Computed values

- Ca3Ge2P4 (P21/c): r²SCAN wavenumber of the most intense infrared band 244 1/cm, maximum IR mode intensity 579 km/mol, total IR intensity 4756 km/mol, ω$_{LO}$,max 395 1/cm
- hexagonal Ca$_2$NI (P6$_3$/mmc): r²SCAN wavenumber of the most intense infrared band 270 1/cm, maximum IR mode intensity 2049 km/mol, total IR intensity 2837 km/mol, ω$_{LO}$,max 468 1/cm
- Ca3TeO6 (R-3): r²SCAN wavenumber of the most intense infrared band 410 1/cm, maximum IR mode intensity 1913 km/mol, total IR intensity 6351 km/mol, ω$_{LO}$,max 725 1/cm
- monoclinic Ta$_2$NiZn$_2$O$_8$ (C2/c): r2SCAN+U and HSE06 wavenumber of the most intense infrared band 494 1/cm, maximum IR mode intensity 1263 km/mol, total IR intensity 11719 km/mol, ω$_{LO}$,max 848 1/cm